Calculated properties

formula & space group & theory & remark & ΔE$_{hydrolysis}$ (to HF) [eV per H₂O] \\
\hline
LaZrF7 & P21 & r2SCAN+rVV10 & the crystal is unstable & 0.61 \\
PbThF6 & Pmma & r2SCAN+rVV10 & - & 1.04 \\